{"compound": "AlGaV2O8", "space_group": "Cm", "method": "DD-r2SCANH+SOC", "calculated energy band gap [eV]": 4.32}
{"compound": "LaIrPt", "space_group": "Imma", "system": "on the lattice of LaIrNi", "method": "BLYP", "mean density of states in a window of roughly ±0.2 eV centred on E_F [states/eV per atom]": 0.616}
{"compound": "InPS3", "space_group": "Cmc2_1", "method": "DD-r2SCANH+SOC", "calculated minimum vertical band gap [eV]": 1.662}
{"compound": "Ti2PdZn", "space_group": "I4/mmm", "method": "PET-OMat-S (machine-learned potential)", "remark": "without LO-TO splitting", "highest phonon wavenumber at q = 0 (without LO–TO splitting) [cm-1]": 254}
{"compound": "FeRuCuAl3", "space_group": "I4/mmm", "method": "BEEF-vdW", "volume per atom [Å³ per atom]": 13.0}
{"compound": "CdZn4STe4", "space_group": "Imm2", "method": "r2SCAN+rVV10", "volume per atom [Å³ per atom]": 27.4}
{"compound": "LiCuInAlSe4", "space_group": "I-4", "method": "PET-OMat-S (machine-learned potential)", "C44 [GPa]": 26.30, "ω_max(Γ) of the simulation cell [cm-1]": 367.6, "E_mix (ref. Cu2InAlSe4 and Li2InAlSe4, both I-4) [meV per atom]": 6.020, "ν (Hill average)": 0.303, "longitudinal wave speed c_L in a polycrystal [km s⁻¹]": 4.003, "transverse wave speed c_T in a polycrystalline solid [km s⁻¹]": 2.129}
{"compound": "ZrRu3Si2", "space_group": "P6/mmm", "method": "AM05", "calculated energy band gap [eV]": 0.00}
{"compound": "Cs3K2AgSb2", "space_group": "R-3m", "method": "DFT-HSE06", "calculated minimum vertical band gap [eV]": 1.868}
{"compound": "Ti3Co4Zn", "space_group": "R-3m", "method": "r2SCAN+rVV10", "volume per atom [Å³ per atom]": 12.6}
{"compound": "Cd2Ga2S5", "space_group": "P-3m1", "system": "at the lattice parameters of Mg2Ga2S5", "method": "HSE06+D3", "calculated energy band gap [eV]": 1.72}
{"compound": "Zn3InAlS6", "space_group": "R3m", "method": "PET-OMAD-S+D3(BJ) (machine-learned potential)", "bulk modulus K [GPa]": 70}
{"compound": "carbon", "space_group": "R-3m", "system": "+3.6% strain along the [0001] axis, no transverse cell relaxation", "method": "GFN1-xTB (tight binding)", "strain energy [meV per atom]": 0.803, "uniaxial stress σ (positive in tension) [GPa]": 0.762}
{"compound": "Pd8Ga", "space_group": "I4/mmm", "method": "DFT-PBEsol", "mean density of states in a window of roughly ±0.2 eV centred on E_F [states/eV per atom]": 1.102, "G_H [GPa]": 51.81, "E_VRH [GPa]": 143.0, "C11 [GPa]": 292.4, "C12 [GPa]": 124.5, "C13 [GPa]": 181.0}
{"compound": "InAl2NAs2", "space_group": "Cm", "method": "DFT-r2SCAN", "remark": "without LO-TO splitting", "highest phonon wavenumber at q = 0 (without LO–TO splitting) [cm-1]": 642}
{"compound": "HfWS2Te2", "space_group": "P3m1", "method": "r2SCAN+rVV10", "heat of formation [eV per atom]": -0.76}
{"compound": "Hf2AlGe2", "space_group": "C2/m", "method": "PET-OMAD-S (machine-learned potential)", "volume per atom [Å³ per atom]": 17.4}
{"compound": "MnAu5", "space_group": "P-62m", "method": "MACE-MPA-0 (machine-learned potential)", "volume per atom [Å³ per atom]": 17.8}
{"compound": "SrPbHf2O6", "space_group": "Imm2", "system": "+1% uniaxial strain along [001]", "method": "HLE17", "calculated energy band gap [eV]": 4.09}
{"compound": "InGa3Al2N6", "space_group": "Cm", "method": "PET-OMAD-S (machine-learned potential)", "heat of formation [eV per atom]": -0.76}
{"compound": "CaRu2P2", "space_group": "I4/mmm", "method": "DFT-r2SCAN", "heat of formation [eV per atom]": -1.03}
{"compound": "ZnPd2In", "space_group": "Fm-3m", "method": "DFT-PBEsol", "heat of formation [eV per atom]": -0.52}
{"compound": "dimanganese arsenide", "space_group": "P4/nmm", "method": "PET-OMat-S (machine-learned potential)", "frequency of the lowest Γ-point optical mode (negative values denote imaginary frequencies) [cm-1]": 63.33}
{"compound": "Si6C4SnGe", "space_group": "Cm", "method": "optPBE-vdW", "heat of formation [eV per atom]": 0.48}